Mg2PdSn2 (I41/amd), (001) surface, 4.9 Å film; N12 (remark: doubtful); workfunction 3.66 eV
Sc2Ni3Si (P63/mmc), (10-10) surface, 4.3 Å film; PBEsol; workfunction 3.56 eV
LaAuCuGa2 (P4/nmm), (110) surface, 6.5 Å film; PBEsol; workfunction 3.85 eV
HfCoSi (hafnium cobalt silicide) (Pnma), (0 1 0) face, 5.7 Å thin film; PBEsol; workfunction 4.42 eV
Ti$_3$IrO (titanium iridium oxide) (Cmcm), (1 1 0) face, 8.6 Å thin film; HSE12s (remark: doubtful: the cells may differ in a second way, such as a distortion that only some of them made, so their differences needn't come from the stated change); workfunction 3.03 eV
Rh2B (Pnma), (010) surface, 5.7 Å film; vdW-DF-cx; workfunction 5.12 eV
ScZr$_8$ intermetallic (P6/mmm), (10-10) face, 7.4 Å thin film; HSE06; workfunction 4.22 eV
Sc3Au2Cu (P4/mmm), (110) surface, 9.4 Å film; HSE12s; workfunction 3.72 eV
Y3PtGa3Sn2 (P-62m), (10-10) surface, 18.8 Å film; HSE06; workfunction 3.29 eV
Nb$_2$VAu$_2$ intermetallic (I4/mmm), (0 0 1) face, 15.2 Å thin film; r2SCAN+SOC; workfunction 4.82 eV
CaPdIn2 (Cmcm), (001) surface, 3.9 Å film; PBEsol; workfunction 3.73 eV
SrMg2PtGa, (100) film, about 9 Å thick, with In for the outermost Ga; HISS; workfunction 3.39 eV
Pd$_5$Ag$_2$ intermetallic (C2/c), (1 0 0) face, 12.3 Å thin film; HISS; workfunction 5.02 eV
ThCuAsO (P4/nmm), (100) surface, 7.9 Å film; PBEsol; workfunction 3.22 eV
CaPtAl (Pnma), (100) surface, 3.5 Å film; r²SCAN; workfunction 3.57 eV
HfPdAgIn (F-43m), (110) surface, 9.3 Å film; MGGAC; workfunction 4.48 eV
InSnBi intermetallic, thin film exposing the (100) face, ca. 9 Å thick; vdW-DF; workfunction 3.81 eV
Sc$_3$SiSe(1 0 0) slab (P2$_1$/m), 14.9 Å thin film; HSE06; workfunction 2.97 eV
Co$_2$Pt$_2$Ni$_3$ intermetallic (C2/m), (1 0 0) face, 12.0 Å thin film; r²SCAN; workfunction 4.53 eV
AgCu intermetallic (P4/nmm), (1 0 0) face, 4.3 Å thin film; r²SCAN; workfunction 4.17 eV
Au2Al, (001) film, about 11 Å thick, with Cu for the outermost Au; r²SCAN; workfunction 4.25 eV
Au$_2$Cu$_3$InSn$_6$ intermetallic (P-3m1), (10-10) face, 3.7 Å thin film; HSE06 (remark: doubtful); workfunction 4.53 eV
Ba2GaSnAs (P21/m), (010) surface, 9.2 Å film; PBEsol; workfunction 3.21 eV
Hf2TaC2N (P3m1), (11-20) surface, 8.0 Å film; optB88-vdW; workfunction 3.75 eV